hydroxylated α-cristobalite SiO2(101) (single silanols, 4.9 OH/nm²), reaction Si-O-H* + SiH3(NiPr2) → Si-O-SiH3* + HNiPr2 (next cycle's ligand exchange; following O-H* + SiCl4 → O-SiCl3* + HCl and then O-SiCl3* + H2O → O-SiCl2(OH)* + HCl and then O-SiCl2(OH)* + H2O → O-SiCl(OH)2* + HCl and then O-SiCl(OH)2* + H2O → O-Si(OH)3* + HCl; the grafted Si is bonded to one O of the surface), in-plane supercell area of 1.63 nm² by RPBE//r²SCAN+rVV10 (remark: not checked against measurements) -> ΔE_ads of the pre-reaction complex (negative when bound) 0.32 eV, ΔE_rxn (separated reactants → separated products) -0.67 eV, reaction energy at the best site found, after byproduct desorption and relative to the separated reactants -0.71 eV
bare GaSb(110), reaction PH2C(CH3)3(g) → PHC(CH3)3* + H* (dissociative adsorption; PHC(CH3)3 goes to the Ga atom and H to the Sb atom) at two bonded surface atoms (bare Ga and bare Sb), A = 1.58 nm² per surface cell by HSE06-D3(BJ)//r²SCAN+rVV10 (remark: not checked against measurements) -> adsorption energy of the reactant before it reacts (negative values mean binding) -1.42 eV, reaction energy ΔE, separated reactants → product -0.49 eV
(2×1)-reconstructed Ge(100) with SH/H-capped dimers (one of each per dimer), every SH on the same side of the row, etch step (*Ge)2(*GeH)Ge(SH) + H2O(g) → (*Ge)2(*GeH)Ge(OH) + H2S(g) (H2O replacing SH), the site Ge atom begins bonded to S at 2.26 Å and to Ge at 2.45, 2.46, 2.50 Å, 1.28 nm² lateral cell by rev-vdW-DF2//r²SCAN+rVV10 (remark: not checked against measurements) -> ΔE_ads before reaction (negative if bound) -0.39 eV, ΔE_rxn (separated reactants → separated products) 0.50 eV, best-site net reaction energy including product desorption, relative to the separated reactants 0.42 eV, energy of reaction from the isolated reactants to the adsorbed products, without desorption 0.21 eV, E_des of the gaseous product 0.28 eV
H-covered Si(110), reaction GeH3SiH3(g) + H* → GeH3* + SiH4(g) (exchange with a surface group; the molecule's Ge atom gives one of its own H atoms to the leaving group, and takes the surface's) at a surface Si atom, 1.25 nm² cell by HSE06-D3(BJ)//r²SCAN+rVV10 (remark: not checked against measurements) -> ΔE_ads of the pre-reaction complex (negative when bound) -0.34 eV, ΔE_rxn (separated reactants → separated products) -0.31 eV, E(adsorbed products before desorption) − E(separated reactants) -0.54 eV, gaseous product desorption energy 0.22 eV
β-Si3N4(0001) with 6.0 NH2 and 6.0 NH per nm², reaction N-Ta(NtBu)(NEt2)2* + N2H4 → N-Ta(NtBu)(NEt2)(NHNH2)* + HNEt2 (co-reactant's ligand exchange; following N-H* + Ta(NtBu)(NEt2)3 → N-Ta(NtBu)(NEt2)2* + HNEt2; the grafted Ta is bonded to one NH of the surface), 1.50 nm² cell by HSE06-D3(BJ)//r²SCAN+rVV10 (remark: not checked against measurements) -> ΔE_ads of the pre-reaction complex (negative when bound) -0.49 eV, ΔE_rxn (separated reactants → separated products) -0.30 eV, E(adsorbed products before desorption) − E(separated reactants) 0.09 eV
uncovered Cu(111) surface, reaction N2H4 → NHNH2* + H* (dissociative adsorption), A = 0.88 nm² per surface cell by r²SCAN+rVV10 (remark: not checked against measurements) -> adsorption energy of the reactant before it reacts (negative values mean binding) -0.98 eV, reaction energy ΔE, separated reactants → product -1.05 eV
bare GaAs(110), reaction Ga(C2H5)3(g) → Ga(C2H5)2* + C2H5* (dissociative adsorption; Ga(C2H5)2 goes to the As atom and C2H5 to the Ga atom) at two bonded surface atoms (bare Ga and bare As), A = 1.35 nm² per surface cell by r²SCAN+rVV10 (remark: not checked against measurements) -> adsorption energy of the reactant before it reacts (negative values mean binding) -1.30 eV, reaction energy ΔE, separated reactants → product -1.62 eV
fivefold-coordinated site on the α-AlF3 (01-12) surface, ligand transfer F* + Si(CH3)3(NMe2) → NMe2* + SiF(CH3)3, which hands NMe2 to a top Al atom (originally bonded to 5 F), surface area of 1.92 nm² per cell by ωB97M-V//r²SCAN+rVV10 (remark: not checked against measurements) -> ΔE_ads before reaction (negative if bound) -1.56 eV, energy of reaction from the isolated reactants to the adsorbed products, without desorption -0.65 eV, energy of reaction from isolated reactants to desorbed products, with the surface in its most stable structure found 0.07 eV
zinc-blende ZnS(110) bearing a full H2S layer (one per top Zn) that is one-third dissociated to SH and H, reaction S-H* + Si2Cl6 → S-Si(SiCl3)Cl2* + HCl (first ligand exchange; SiCl3 = trichlorosilyl), A = 1.22 nm² per surface cell by rev-vdW-DF2//r²SCAN+rVV10 (remark: not checked against measurements; the reference surface relaxed to a lower form) -> adsorption energy of the reactant before it reacts (negative values mean binding) -0.43 eV, ΔE_rxn from the separated reactants to the separated products -0.09 eV, E(separated products, best site found) − E(separated reactants) -0.25 eV, energy of reaction from isolated reactants to adsorbed products, before any product desorbs -0.37 eV, product desorption energy 0.28 eV
amorphous AlOF, ligand transfer F* + SiCl(CH3)3 → Cl* + SiF(CH3)3, which hands Cl to a top Al atom (originally bonded to 4 F and 2 O), surface area of 1.39 nm² per cell by ωB97M-V//r²SCAN+rVV10 (remark: not checked against measurements; one site of one small amorphous model; the starting site has a lower form) -> ΔE_ads before reaction (negative if bound) -0.70 eV, ΔE_rxn (separated reactants → separated products) -0.10 eV, energy of reaction from the isolated reactants to the adsorbed products, without desorption -1.38 eV, E_des of the gaseous product 1.29 eV
hydroxylated α-Al2O3(0001), with 5.1 terminal OH and 5.1 bridging OH per nm², reaction O-H* + WF6 → O-WF5* + HF (first ligand exchange), 1.37 nm² cell by r²SCAN+rVV10 (remark: not checked against measurements) -> ΔE_ads of the pre-reaction complex (negative when bound) -1.06 eV, ΔE_rxn (separated reactants → separated products) -0.66 eV, E(adsorbed products before desorption) − E(separated reactants) -1.71 eV, gaseous product desorption energy 1.05 eV
uncovered Pt(111) surface, reaction H2O → OH* + H* (dissociative adsorption), A = 1.07 nm² per surface cell by r²SCAN+rVV10 (remark: not checked against measurements; its electronic state is in doubt) -> adsorption energy of the reactant before it reacts (negative values mean binding) -0.51 eV, reaction energy ΔE, separated reactants → product 0.17 eV, reaction energy ΔE, separated reactants → product, at the most favorable site found 0.06 eV